Formula & Symmetry & Case & Theory & Result \\
\hline
orthorhombic NbTaV4Ti2Si8 & Amm2 & -1.6% uniaxial strain along [100] & DFT-LDA & average DOS within approximately ±0.4 eV of the Fermi level 0.629 states/eV per atom \\
trigonal Ga3InY2N6 & P31m & -2% biaxial strain in the (0001) plane & GGA-PBEsol & strain component in the direction normal to (0001) 1.714 % \\
trigonal In2F & P-3m1 & - & GGA-PBE & average DOS within approximately ±0.2 eV of the Fermi level 0.312 states/eV per atom; average electron speed at the Fermi level 9.680 10⁵ m/s \\
monoclinic Ir2TiHfSi4 & Pm & - & r2SCAN meta-GGA & cell volume per atom 14.7 Å³ per atom \\